Calculated properties

PBEsol on r²SCAN geometries gives an extra Ag atom in fluorosilicate glass (SiOF) with 7% F (charge 0, mean over cells) (remark: not checked against measurements; the glass is a bond-switching model) a barrier to diffuse 10 Å from its lowest-energy site of 0.61 eV.
DD-PBE0 on r²SCAN geometries predicts that an extra Co atom in amorphous TiSi2O6 (charge +2, mean over cells) (remark: not checked against measurements; a learned potential made the glass) has a barrier to diffuse 10 Å from its lowest-energy site of 1.63 eV.
r²SCAN+rVV10 on r²SCAN geometries predicts that interstitial Co in amorphous WO$_3$ (defect charge +3, ensemble average over cells) (remark: not checked against measurements; a learned potential made the glass; a saddle is unconfirmed; a lower path may be missing) has a barrier to diffuse 10 Å from its lowest-energy site of 2.96 eV.
r2SCAN gives interstitial Au in amorphous Si$_3$N$_4$ (defect charge +1, ensemble average over cells) (remark: not checked against measurements; a learned potential made the glass; the guest binds to a flaw of the glass in some cells; a lower path may be missing) a barrier to diffuse 10 Å from its lowest-energy site of 3.87 eV.
HSE06 on r²SCAN geometries gives interstitial Rh in amorphous Hf$_2$Si$_2$O$_5$N$_2$ (defect charge 0, ensemble average over cells) (remark: not checked against measurements; a learned potential made the glass) a barrier to diffuse 10 Å from its lowest-energy site of 1.91 eV.
HSE06 on r²SCAN geometries predicts that an extra Ir atom in amorphous SrTiO3 (charge +1, mean over cells) (remark: not checked against measurements; a learned potential made the glass) has a barrier to diffuse 10 Å from its lowest-energy site of 3.20 eV.
r²SCAN+rVV10 on r²SCAN geometries gives interstitial In in amorphous CaMgSi$_2$O$_6$ (defect charge +1, ensemble average over cells) (remark: not checked against measurements; a learned potential made the glass; a lower path may be missing) a barrier to diffuse 10 Å from its lowest-energy site of 2.37 eV.
DD-PBE0 on r²SCAN geometries gives interstitial Ni in amorphous Ta$_2$O$_5$ (defect charge 0, ensemble average over cells) (remark: not checked against measurements; a learned potential made the glass) a barrier to diffuse 10 Å from its lowest-energy site of 1.23 eV.
HSE06 on r²SCAN geometries predicts that interstitial Sn in amorphous Zr$_2$Al$_2$O$_7$ (defect charge +2, ensemble average over cells) (remark: not checked against measurements; a learned potential made the glass; a lower path may be missing) has a barrier to diffuse 10 Å from its lowest-energy site of 4.17 eV.
DD-PBE0 on r²SCAN geometries gives an extra Ta atom in organosilicate glass (SiCOH) with CH2 as a quarter of its bridges (charge +1, mean over cells) (remark: not checked against measurements; the glass is a bond-switching model; an electronic state is unsure; a saddle is unconfirmed; a lower path may be missing) a barrier to diffuse 10 Å from its lowest-energy site of 4.96 eV.
r²SCAN+rVV10 on r²SCAN geometries predicts that an extra W atom in amorphous Al3O3N (charge 0, mean over cells) (remark: not checked against measurements; a learned potential made the glass; charge or spin leaves the guest in some cells; an electronic state is unsure; a lower path may be missing) has a barrier to diffuse 10 Å from its lowest-energy site of 4.47 eV.
DD-PBE0 on r²SCAN geometries predicts that an interstitial Ca atom in hydrogenated amorphous silicon containing 10 at.% hydrogen (defect charge +2, ensemble average over cells) (remark: not checked against measurements; a learned potential made the glass; a saddle is unconfirmed; a lower path may be missing) has a barrier to diffuse 10 Å from its lowest-energy site of 2.11 eV.
HSE06 on r²SCAN geometries predicts that interstitial Ru in amorphous SrTiO$_3$ (defect charge +2, ensemble average over cells) (remark: not checked against measurements; a learned potential made the glass; a lower path may be missing) has a barrier to diffuse 10 Å from its lowest-energy site of 2.96 eV.
r²SCAN+rVV10 on r²SCAN geometries predicts that interstitial Ir in amorphous La$_2$Hf$_2$O$_7$ (defect charge +1, ensemble average over cells) (remark: not checked against measurements; a learned potential made the glass; a lower path may be missing) has a barrier to diffuse 10 Å from its lowest-energy site of 2.69 eV.